Computed values

r2SCAN gives Ba$_5$B$_4$O$_{10}$F$_2$ (#15) a d$_{NN}$(B–O) of 1.35 Å, a d$_{NN}$(Ba–F) of 2.56 Å and a d$_{NN}$(Ba–O) of 2.63 Å.

r2SCAN gives Pb$_2$O$_3$ (#62) a d$_{NN}$(Pb–O) of 2.17 Å.

r2SCAN gives BaBe$_2$(BO$_3$)$_2$ (#70) a d$_{NN}$(B–O) of 1.37 Å, a d$_{NN}$(Be–O) of 1.60 Å and a d$_{NN}$(Ba–O) of 2.80 Å.

r2SCAN gives Ag$_3$Hf$_2$F$_{14}$ (#2) a d$_{NN}$(Hf–F) of 1.94 Å and a d$_{NN}$(Ag–F) of 2.02 Å.

r2SCAN predicts that ZnSc$_2$Se$_4$ spinel has a d$_{NN}$(Zn–Se) of 2.47 Å and a d$_{NN}$(Sc–Se) of 2.70 Å.

r2SCAN gives ordered GeSe$_{0.2}$S$_{0.8}$ (#12) a d$_{NN}$(Ge–S) of 2.58 Å and a d$_{NN}$(Ge–Se) of 2.76 Å.

r2SCAN predicts that KCr$_3$S$_5$ (#12) has a d$_{NN}$(Cr–S) of 2.34 Å and a d$_{NN}$(K–S) of 3.19 Å.

r2SCAN+U predicts that NaLaNiWO$_6$ (#11) has a d$_{NN}$(W–O) of 1.81 Å, a d$_{NN}$(Ni–O) of 2.04 Å, a d$_{NN}$(La–O) of 2.37 Å and a d$_{NN}$(Na–O) of 2.39 Å.

r2SCAN gives K6Ge2O7 (P21/c) a d$_{NN}$(Ge–O) of 1.74 Å and a d$_{NN}$(K–O) of 2.60 Å.

r2SCAN+rVV10 predicts that Mg3In2F8 (C2/m) has a d$_{NN}$(Mg–F) of 1.97 Å and a d$_{NN}$(In–F) of 2.35 Å.

r2SCAN gives AgRuTeO$_6$ (#163) a d$_{NN}$(Te–O) of 1.95 Å, a d$_{NN}$(Ru–O) of 1.96 Å and a d$_{NN}$(Ag–O) of 2.41 Å.

r2SCAN predicts that Hf$_2$C (#227) has a d$_{NN}$(Hf–C) of 2.26 Å.